Simulation summary

Formula, Space group, Case, Theory, Remark, Result
pseudobrookite MgO5Ti2, -, "+1.5% biaxial strain parallel to (001), zero out-of-plane strain", PET-MAD-S 1.6+D3(BJ) (machine-learned potential), -, strain-induced change in total energy 6.694 meV atom⁻¹; half-trace of the in-plane stress tensor (compression negative) 6.103 GPa
BiIn, Pmmn, "biaxial ε∥ = -3%, (001) plane", r2SCAN+D4, doubtful: it includes the strain energy of another functional's geometry, strain-induced change in total energy 18.71 meV atom⁻¹
LaPd2Si2, I4/mmm, "biaxial ε∥ = +1.5%, (001) plane", CHGNet 0.3.0 (machine-learned potential), -, strain-induced change in total energy 2.230 meV atom⁻¹; half-trace of the in-plane stress tensor (compression negative) 1.120 GPa
AlGaAs2, P-4m2, +0.8% biaxial strain in the (001) plane, PBE, -, strain-induced change in total energy 0.989 meV atom⁻¹; half-trace of the in-plane stress tensor (compression negative) 0.834 GPa
SnSi3C2Ge2, P3m1, -2% biaxial strain in the (0001) plane, PET-MAD-S 1.6 (machine-learned potential), -, strain-induced change in total energy 9.510 meV atom⁻¹; half-trace of the in-plane stress tensor (compression negative) -4.618 GPa
alpha-quartz O2Si, -, "biaxial ε∥ = +1%, (0001) plane", non-SCC DFTB (tight binding), -, strain-induced change in total energy 0.564 meV atom⁻¹; half-trace of the in-plane stress tensor (compression negative) 0.729 GPa
zinc-blende GaSb, F-43m, -2.4% uniaxial strain along [001], PBE, -, strain-induced change in total energy 2.681 meV atom⁻¹; uniaxial stress (tension positive) -1.215 GPa
C5Si3, -, "free-standing 2D crystal, biaxially strained in plane by -1.6%", r2SCAN, -, strain-induced change in total energy 10.75 meV atom⁻¹; average in-plane stress (tensile positive) -5.181 N/m
ordered In0.5Ga0.25Al0.25As0.75P0.25, Cm, "biaxial ε∥ = +2.4%, (001) plane", PBEsol, -, strain-induced change in total energy 9.586 meV atom⁻¹; half-trace of the in-plane stress tensor (compression negative) 2.537 GPa
Ag2Al2Cu, Immm, "biaxial ε∥ = -1%, (001) plane", PET-MAD-S 1.6 (machine-learned potential), -, strain-induced change in total energy 1.455 meV atom⁻¹; half-trace of the in-plane stress tensor (compression negative) -1.501 GPa
CdCl2-type NiCl2, R-3m, "-4.5% biaxial strain in the (0001) plane, other dimensions held", MACE-MPA-0+D3(BJ) (machine-learned potential), -, strain-induced change in total energy 42.23 meV atom⁻¹; half-trace of the in-plane stress tensor (compression negative) -7.991 GPa
AlCdInO4, Imma, "biaxial ε∥ = +4.5%, (001) plane", MACE-MPA-0 (machine-learned potential), -, strain-induced change in total energy 20.67 meV atom⁻¹; half-trace of the in-plane stress tensor (compression negative) 5.783 GPa
Hf2YZr, Pmm2, +2.4% axial strain in the [001] direction, PET-MAD-S 1.6 (machine-learned potential), -, strain-induced change in total energy 4.940 meV atom⁻¹; uniaxial stress (tension positive) 2.556 GPa
W3Mo4, R3m, +1.5% uniaxial strain along [0001], PET-OMAD-S (machine-learned potential), -, strain-induced change in total energy 2.710 meV atom⁻¹; uniaxial stress (tension positive) 3.607 GPa
ordered Ba0.5Sr0.5ZrO3, Amm2, "biaxial ε∥ = +1.5%, (001) plane", PBEsol, -, strain-induced change in total energy 5.730 meV atom⁻¹; half-trace of the in-plane stress tensor (compression negative) 4.366 GPa
ordered InP0.8As0.2, I-4m2, "biaxial ε∥ = +1.5%, (001) plane", PET-MAD-S 1.6+D3(BJ) (machine-learned potential), -, strain-induced change in total energy 2.747 meV atom⁻¹; half-trace of the in-plane stress tensor (compression negative) 1.123 GPa
Hg2MgTe3, I-4m2, -0.8% axial strain in the [110] direction, r2SCAN, -, strain-induced change in total energy 0.158 meV atom⁻¹; uniaxial stress (tension positive) -0.179 GPa
AlIn5P6, Cm, +3% axial strain in the [001] direction, SevenNet-0 (machine-learned potential), -, strain-induced change in total energy 4.558 meV atom⁻¹; uniaxial stress (tension positive) 1.941 GPa
MgHg3Zn2S6, P3m1, -2.25% uniaxial strain along [0001], PBE, -, strain-induced change in total energy 3.107 meV atom⁻¹; uniaxial stress (tension positive) -1.726 GPa
CHfN5Zr5, P3m1, "ε = +3% along [1-100], all other strain components zero", PET-OMat-S (machine-learned potential), -, strain-induced change in total energy 13.36 meV atom⁻¹; uniaxial stress (tension positive) 11.40 GPa
LiAuO, Fddd, "-2.25% uniaxial strain along [100], other dimensions held", optB88-vdW, doubtful: it relaxed to a cell whose proportions differ from the given one's by over 8%, strain-induced change in total energy 3.719 meV atom⁻¹; uniaxial stress (tension positive) -4.122 GPa
Sr2ZrO4, Pbam, -0.5% biaxial strain in the (010) plane, MACE-MPA-0+D3(BJ) (machine-learned potential), -, strain-induced change in total energy 0.446 meV atom⁻¹; half-trace of the in-plane stress tensor (compression negative) -0.959 GPa
Pb6SeS5, C2/m, "+1.5% biaxial strain in the (010) plane, other dimensions held", LDA, -, strain-induced change in total energy 4.694 meV atom⁻¹; half-trace of the in-plane stress tensor (compression negative) 2.019 GPa
monoclinic KO3Cl, P21/m, +2.25% shear strain between [100] and [010], r2SCAN+D4, -, strain-induced change in total energy 0.502 meV atom⁻¹; τ 0.432 GPa
ordered Sn0.125Ge0.875, Pmm2, "biaxial ε∥ = -0.8%, (001) plane", GFN1-xTB (tight binding), -, strain-induced change in total energy 1.245 meV atom⁻¹; half-trace of the in-plane stress tensor (compression negative) -0.991 GPa
Mg3ZnO4, R-3m, -0.5% uniaxial strain along [11-20], PBE, -, strain-induced change in total energy 0.199 meV atom⁻¹; uniaxial stress (tension positive) -1.288 GPa
h-BN, P6_3/mmc, +1.5% axial strain in the [1-100] direction, optB88-vdW, -, strain-induced change in total energy 5.053 meV atom⁻¹; uniaxial stress (tension positive) 12.23 GPa
ordered ZnS0.6Se0.2Te0.2, R3m, "biaxial ε∥ = -1.2%, (0001) plane", Stillinger-Weber (force field), -, strain-induced change in total energy 3.905 meV atom⁻¹; half-trace of the in-plane stress tensor (compression negative) -2.321 GPa
ordered BaZr0.5Ti0.5O3, P4/mmm, "biaxial ε∥ = -2.4%, (100) plane", PBEsol, -, strain-induced change in total energy 18.31 meV atom⁻¹; half-trace of the in-plane stress tensor (compression negative) -9.217 GPa
AgCrTe2, R3m, "biaxial ε∥ = +2%, (0001) plane", SevenNet-l3i5 (machine-learned potential), -, strain-induced change in total energy 4.461 meV atom⁻¹; half-trace of the in-plane stress tensor (compression negative) 1.361 GPa
CInZr2 MAX phase, P6_3/mmc, "biaxial ε∥ = -1%, (0001) plane", LDA, -, strain-induced change in total energy 4.016 meV atom⁻¹; half-trace of the in-plane stress tensor (compression negative) -3.178 GPa
ordered W0.5Mo0.5O3, P4cc, "biaxial ε∥ = -0.8%, (001) plane", PBEsol, -, strain-induced change in total energy 0.802 meV atom⁻¹; half-trace of the in-plane stress tensor (compression negative) -1.213 GPa